Crystal & Symmetry & System & Method & Remark & Electron band mass [m_e] \\
\hline
half-Heusler HfNiSn & F-43m & - & PBE & - & 0.51 \\
In$_{3}$GaSe$_{4}$ & No. 156 & uniaxial ε_[0001] = +1%, ε$_{⊥}$ = 0 & r2SCAN+D3(BJ) & - & 0.12 \\
Sn2GeSiO8 & C2 & - & PBEsol & - & 0.46 \\
Ag$_{2}$HfMoO$_{6}$ & No. 148 & - & PBE & - & 0.48 \\
ScGe$_{2}$SbSe$_{5}$ & No. 156 & - & rev-vdW-DF2 & doubtful & 0.57 \\
CaVAsO$_{6}$ & No. 8 & (001)-plane biaxial strain: -0.5% & r2SCAN & doubtful & 4.52 \\
Sn$_{3}$ZrSe$_{8}$ & No. 164 & - & PBE+D3(BJ) & doubtful: the gap is so narrow that the bands may be inverted & 0.42 \\
RuOS & No. 31 & - & PBEsol & - & 0.54 \\
Cd$_{3}$ZnS$_{4}$ & No. 8 & -2.4% strain applied along the [100] axis & r2SCAN & - & 0.17 \\
SnF4 & I4/mmm & - & LDA & - & 0.54 \\
Al$_{5}$InGa$_{2}$P$_{2}$As$_{6}$ & No. 6 & - & PBEsol & doubtful & 0.34 \\
titanium orthosilicate & No. 109 & - & PBEsol & - & 1.87 \\